Compound; Space group; Case; Method; Vacuum work function [eV]
Ti3IrO(1 1 0) slab; #63; -; DFT-r2SCAN; 3.51
Mn2Co3Si(0 1 0) slab; #65; -; DFT-r2SCAN; 4.72
B2 ZrRu(2 1 0) slab; -; -; DFT-r2SCAN; 3.71
BaMg10Ag2; Fmmm; (113) surface; DFT-r2SCAN; 3.43